According to HSE06, Au2CuAgGe8P8 [P2] (remark: doubtful: it includes the strain energy of another functional's geometry) has an alloy formation enthalpy from the P2/c parent compounds AuAgGe4P4 and AuCuGe4P4 of 0.061 meV per atom.